First-principles data

- hydroxylated α-cristobalite SiO2(101) (single silanols, 4.9 OH/nm²), band of the Mo-O stretch of O bonded to Mo (mixed with the Si-O stretch of O bonded to Mo and Si; the lower in wavenumber of 2 such; one mode per cell) at the reacting site after the step O-MoOCl3* + H → O-MoOCl2* + HCl (earlier: MoOCl4 binds at O-H and loses Cl as HCl), lateral cell size 1.6 nm²: r2SCAN+rVV10 (remark: such values missed their lab check in r2SCAN+rVV10; the product may have lower forms) harmonic vibrational wavenumber ν̃ 1010 1/cm, harmonic wavenumber after deuteration (H → D) 1016 1/cm